First-principles data

Within r²SCAN, PdPt (space group I4₁/amd) is found to have an ab-plane electron-phonon resistivity at room temperature of 14.38 μΩ-cm, a phonon-limited resistivity along the c axis at room temperature of 21.29 μΩ-cm, a total EPC strength λ of 0.533 and an electronic MFP λ_e (T = 300 K) of 4.721 nm.
Within r²SCAN, NiCuHf (space group I4mm) is found to have an ab-plane electron-phonon resistivity at room temperature of 16.55 μΩ-cm, a phonon-limited resistivity along the c axis at room temperature of 18.36 μΩ-cm, a total EPC strength λ of 0.278 and an electronic MFP λ_e (T = 300 K) of 10.04 nm.
fcc Ca (space group Fm-3m) (-1.5% uniaxial strain along [111]) was studied in r²SCAN, where its ab-plane electron-phonon resistivity at room temperature equals 6.372 μΩ-cm, its phonon-limited resistivity along the c axis at room temperature equals 5.997 μΩ-cm, its total EPC strength λ equals 0.129 and its electronic MFP λ_e (T = 300 K) equals 22.11 nm. When unstrained Ca (Fm-3m) is measured, the resistivity is 3.42 μΩ cm (under normal conditions). When unstrained Ca (fcc, Fm-3m) is measured, the resistivity is 3.43 μΩ cm.
Within r²SCAN, TaNbN2 (space group P-6) is found to have an ab-plane electron-phonon resistivity at room temperature of 16.11 μΩ-cm, a phonon-limited resistivity along the c axis at room temperature of 14.90 μΩ-cm, a total EPC strength λ of 0.123 and an electronic MFP λ_e (T = 300 K) of 28.64 nm.
Within r²SCAN, SnTi₄C₂Se (space group P6̄m2) (lattice fixed to that of Zr₄SnC₂Se) is found to have an ab-plane electron-phonon resistivity at room temperature of 47.68 μΩ-cm, a total EPC strength λ of 0.411 and an electronic MFP λ_e (T = 300 K) of 3.529 nm.
ZnHfAl (space group I4mm) was studied in r²SCAN, where its ab-plane electron-phonon resistivity at room temperature equals 14.05 μΩ-cm, its phonon-limited resistivity along the c axis at room temperature equals 40.18 μΩ-cm, its total EPC strength λ equals 0.404 and its electronic MFP λ_e (T = 300 K) equals 7.005 nm.
Within PBEsol, NbTiZnIn (space group P4mm) (on the lattice of HfTiZnIn) is found to have an ab-plane electron-phonon resistivity at room temperature of 19.27 μΩ-cm, a phonon-limited resistivity along the c axis at room temperature of 92.06 μΩ-cm, a total EPC strength λ of 0.280 and an electronic MFP λ_e (T = 300 K) of 6.463 nm.
CaCu2Al3 (space group P6/mmm) was studied in r²SCAN, where its ab-plane electron-phonon resistivity at room temperature equals 9.793 μΩ-cm, its phonon-limited resistivity along the c axis at room temperature equals 7.207 μΩ-cm, its total EPC strength λ equals 0.244 and its electronic MFP λ_e (T = 300 K) equals 18.00 nm.
Mo₃WC₄ (space group P6̄m2) was studied in r²SCAN, where its ab-plane electron-phonon resistivity at room temperature equals 8.970 μΩ-cm, its phonon-limited resistivity along the c axis at room temperature equals 10.91 μΩ-cm, its total EPC strength λ equals 0.178 and its electronic MFP λ_e (T = 300 K) equals 22.04 nm.
SrLaZn2Si2 (space group P-3m1) was studied in r²SCAN, where its ab-plane electron-phonon resistivity at room temperature equals 52.52 μΩ-cm, its phonon-limited resistivity along the c axis at room temperature equals 665.0 μΩ-cm, its total EPC strength λ equals 0.350 and its electronic MFP λ_e (T = 300 K) equals 4.487 nm.
Within PBEsol, WHf₂B₂ (space group P4/mbm) (lattice fixed to that of Ta₂WB₂) is found to have an ab-plane electron-phonon resistivity at room temperature of 15.53 μΩ-cm, a phonon-limited resistivity along the c axis at room temperature of 6.925 μΩ-cm, a total EPC strength λ of 0.310 and an electronic MFP λ_e (T = 300 K) of 10.31 nm.
Within r²SCAN, YLaSeTe (space group R3m) is found to have an ab-plane electron-phonon resistivity at room temperature of 37.62 μΩ-cm, a phonon-limited resistivity along the c axis at room temperature of 124.9 μΩ-cm, a total EPC strength λ of 0.291 and an electronic MFP λ_e (T = 300 K) of 6.486 nm.